{"formula": "NbTaZr", "sg": "Cm, No. 8", "xc": "r²SCAN", "a [Å]": 8.224, "b [Å]": 4.751, "unit cell dimension c [Å]": 2.995, "D_calc [g/cm3]": 10.36, "average nearest-neighbor distance ⟨d_NN⟩ [Å]": 2.867, "average distance d_avg from Zr to the 14 nearest atoms [Å]": 3.122}
{"formula": "CaMg4Sn3", "sg": "P4/mmm, No. 123", "case": "Cd substitutional on Mg, with 12.5% cadmium", "xc": "r²SCAN", "a [Å]": 4.728, "unit cell dimension c [Å]": 9.509, "average distance from the impurity site to the 4 nearest atoms [Å]": 2.942, "volume change per atom [%]": 0.081}
{"formula": "Al2IrLa", "sg": "R3m, No. 160", "case": "In substitutional on Al (site 2 of 2), 1 out of 16", "xc": "r²SCAN", "a [Å]": 4.370, "unit cell dimension c [Å]": 16.08, "average distance from the impurity site to the 6 nearest atoms [Å]": 2.826, "volume change per atom [%]": 0.636}
{"formula": "OZn", "sg": "Pm-3n, No. 223", "xc": "r²SCAN", "a [Å]": 5.594}
{"formula": "Ca2Ge3Pt", "sg": "P6/mmm, No. 191", "case": "Ba substitutional on Ca (next to 8 Ge and 4 Pt), 1 out of 8", "xc": "r²SCAN", "a [Å]": 8.498, "unit cell dimension c [Å]": 4.324, "average distance from the impurity site to the 12 nearest atoms [Å]": 3.343, "volume change per atom [%]": 3.324}
{"formula": "Cd2HgSe2Te", "sg": "Cm, No. 8", "xc": "HSE06", "a [Å]": 14.75, "b [Å]": 4.455, "unit cell dimension c [Å]": 6.278, "D_calc [g/cm3]": 6.323, "average nearest-neighbor distance ⟨d_NN⟩ [Å]": 2.691, "β (conventional cell) [deg]": 115.1}
{"formula": "scheelite LuO4V", "case": "Er substitutional on vanadium, 1 out of 4", "xc": "PBEsol", "a [Å]": 5.068, "unit cell dimension c [Å]": 10.86, "average distance from the impurity site to the 4 nearest atoms [Å]": 2.051, "volume change per atom [%]": 3.871}
{"formula": "ZrSe3", "sg": "P21/m", "case": "Ti substituting for Se (site 3 of 3), 1 in 24", "xc": "rVV10", "a [Å]": 5.516, "b [Å]": 3.752, "unit cell dimension c [Å]": 9.525, "average distance from the impurity site to the 4 nearest atoms [Å]": 2.606, "volume change per atom [%]": -1.444}
{"formula": "Ni5Al", "sg": "Cmmm", "case": "Cu substituting for Ni (site 2 of 3), 1 in 30", "xc": "r²SCAN", "a [Å]": 3.525, "b [Å]": 10.52, "unit cell dimension c [Å]": 3.507, "average distance from the impurity site to the 12 nearest atoms [Å]": 2.493, "volume change per atom [%]": 0.247}
{"formula": "Zr3TiS8", "case": "sheet", "xc": "r²SCAN", "a [Å]": 7.262, "thickness t measured between outermost atomic centres [Å]": 2.918}
{"formula": "zinc-blende CdSe", "sg": "F-43m", "xc": "HSE06", "a [Å]": 6.144, "measured": "a = 6.05 Å (cubic, 300 K)"}
{"formula": "F6PdSr", "sg": "R-3m, No. 166", "xc": "PBEsol", "a [Å]": 7.250, "unit cell dimension c [Å]": 6.881}
{"formula": "In2S2Se2Zn", "sg": "P1, No. 1", "case": "I substitutional on Se (site 2 of 2), 1 out of 10", "xc": "r²SCAN", "a [Å]": 5.668, "b [Å]": 5.690, "unit cell dimension c [Å]": 6.981, "average distance from the impurity site to the 3 nearest atoms [Å]": 2.908, "volume change per atom [%]": 3.008}
{"formula": "WMoC2", "sg": "Imm2", "case": "Si substituting for C (next to 4 Mo and 2 W), 1 in 16", "xc": "r²SCAN", "a [Å]": 2.936, "b [Å]": 11.44, "unit cell dimension c [Å]": 5.087, "average distance from the impurity site to the 6 nearest atoms [Å]": 2.320, "volume change per atom [%]": 2.880}
{"formula": "FeH2O5P", "sg": "C2/c, No. 15", "case": "Mn substitutional on Fe, 1 out of 4", "xc": "HSE06", "remark": "not the ground state", "a [Å]": 6.708, "b [Å]": 7.768, "unit cell dimension c [Å]": 7.450, "average distance from the impurity site to the 6 nearest atoms [Å]": 2.050, "volume change per atom [%]": 0.589}
{"formula": "CaMoO5Si", "sg": "C2/c, No. 15", "xc": "PBEsol", "a [Å]": 6.646, "b [Å]": 8.747, "unit cell dimension c [Å]": 7.188}